{"compound": "Mn₂ZnGa", "space_group": "No. 123", "system": "neutral Ga-on-Mn antisite defect (Ga_Mn), 32-site supercell", "method": "PBEsol", "remark": "doubtful", "total spin moment per cell [Bohr magnetons]": 37.77}